Formula & Case & Functional & Remark & Thermodynamic threshold (T = 0 K) [eV] \\
\hline
the gas-phase dissociative ionization e⁻ + Zn(iBu) → Zn⁺ + iBu + 2 e⁻ & - & B2GP-PLYP-D3(BJ)//ωB97X-D3(BJ) & not checked against measurements & 9.82 \\
the gas-phase dissociative ionization e⁻ + WSF2 → WSF + F⁺ + 2 e⁻ & - & B2GP-PLYP-D3(BJ)//ωB97X-D3(BJ) & not checked against measurements & 23.55 \\
gas-phase dissociative electron attachment e⁻ + GeCl3(OSiMe3) → GeCl3 + OSiMe3⁻ & - & PBE0-D3(BJ)//ωB97X-D3(BJ) & not checked against measurements & 1.49 \\
gas-phase dissociative electron attachment e⁻ + HfCl2(OMe) → HfCl(OMe)⁻ + Cl & - & CCSD(T)//ωB97X-D3(BJ) & not checked against measurements & 4.30 \\
gas-phase dissociative ionization e⁻ + ZrEt → Zr + C2H5⁺ + 2 e⁻ & - & CCSD(T)//ωB97X-D3(BJ) & not checked against measurements; a ground state's spin is unsure; an atom's spin-orbit lowering may be too small & 10.48 \\
gas-phase dissociative ionization e⁻ + HiPr-amd → iPr-amd + H⁺ + 2 e⁻ & parent molecule: N,N'-diisopropylacetamidine & r²SCAN-D4//ωB97X-D3(BJ) & - & 17.46 \\
dissociative ionization of gaseous CoCl₂(OH) into CoCl(OH) + Cl⁺ + 2 e⁻ by electron impact & - & PBE0-D3(BJ)//ωB97X-D3(BJ) & not checked against measurements & 15.11 \\
gas-phase dissociative ionization e⁻ + SiBr(NMe2)3 → Si(NMe2)3 + Br⁺ + 2 e⁻ & - & r²SCAN-D4//ωB97X-D3(BJ) & not checked against measurements & 16.06 \\